First-principles data

Crystal & Symmetry & Case & Functional & Remark & Surface energy per unit area [J m⁻²] \\
\hline
Mg3RhPt2 & P-3m1 & (10-10) surface, 7.6 Å film & HSE06 & doubtful: it includes the strain energy of another functional's geometry & 1.85 \\
orthorhombic AgScSe2 & P212121 & (010)-oriented surface, 9.8 Å slab & r2SCAN & - & 0.53 \\